r²SCAN run on monoclinic BiCoSn4 (space group No. 15) finished: Fermi-level density of states g(EF) in the presence of SOC = 0.58 per eV per atom